[r²SCAN] AuCuAl₂Te₄ (space group I4̄2m): mass per unit volume = 5.976 g/cm³, ⟨dNN⟩ = 2.608 Å, a = 6.092 Å, lattice parameter c = 12.35 Å, ⟨dNN⟩ (Al site, 4-fold coordination) = 2.658 Å
[BEEF-vdW] BiScO₂S (space group P4mm): me* = 0.32 m₀
[PET-OMAD-S (machine-learned potential)] ZnIn₂Se₄ (space group P4̄2m): bulk modulus K = 38 GPa
[SevenNet-0+D3(BJ) (machine-learned potential)] Ca₂ZnH₃O₃F₃ (space group Cm): GH = 11.34 GPa, E_Hill = 30.65 GPa, ω_max(Γ) of the simulation cell = 3214 cm^-1, VRH Poisson's ratio = 0.351, longitudinal wave speed cL in a polycrystal = 4.289 km/s, transverse acoustic velocity vT in polycrystalline form = 2.055 km/s
[SevenNet-0 (machine-learned potential)] Mn₃PtC (space group P4̄m2) (remark: doubtful): Debye temperature (elastic) = 324.9 K
[HSE] NbTi₂C₂N (space group Amm2): DOS near EF (about ±0.2 eV) = 0.597 states/eV per atom
[r²SCAN] Pb₅SSe₃Te (space group I4mm): formation energy = -0.62 eV atom⁻¹
[DFT-LDA] AgCu₄Sn (space group F4̄3m): bulk modulus K = 149 GPa
[GGA-PBEsol] Pd₅Ge (space group R32) (remark: without LO-TO splitting): highest Γ-point phonon frequency = 230 cm^-1
[PET-OMat-S (machine-learned potential)] L12 Ni₃Ge, uniaxial [111] strain of +0.8%: strain energy = 0.624 meV per atom, σ_uniaxial (tensile > 0) = 2.163 GPa
[PBEsol+SOC] TiNbVW (space group F4̄3m): theoretical energy gap = 0.00 eV
[GGA-PBEsol] YN (space group P6₃/mmc), [11̄00]–[112̄0] shear strain: +4.5% (remark: without LO-TO splitting): highest Γ-point phonon frequency = 438 cm^-1